Simulation summary

## Fe2Zn11 [I-43m]
r²SCAN results
formation energy: 0.0 eV/atom

## 2H-YCuO2 [P63/mmc]
r²SCAN+U+rVV10 results
formation energy: -2.7 eV/atom